Computed values

| Crystal | Space group | Theory | Result |
|---|---|---|---|
| Ir1 Pt1 Ru1 Ta1 | No. 47 | r2SCAN | Ta-5d N(EF) per eV per Ta atom 0.13; Ru-4d N(EF) per eV per Ru atom 0.58; Ir-5d N(EF) per eV per Ir atom 0.40; Pt-5d N(EF) per eV per Pt atom 0.19 |
| Cr5Pt3 | Cmmm | r2SCAN | number of 3d electrons per chromium atom in filled states 4.9; EF-referenced center of mass of the occupied Cr 3d partial DOS -1.97 eV; number of 5d electrons per platinum atom in filled states 8.9; EF-referenced center of mass of the occupied Pt 5d partial DOS -3.81 eV |
| wöhlerite (Na2Ca4ZrNbSi4O17F) | - | HSE06 | calculated minimum direct band gap 5.72 eV; calculated band gap with SOC 5.71 eV |
| In1 Ni2 Y6 | No. 71 | r2SCAN | mean Bader charge on yttrium atoms 1.10 e; mean Bader charge on nickel atoms -2.10 e; mean Bader charge on indium atoms -2.38 e |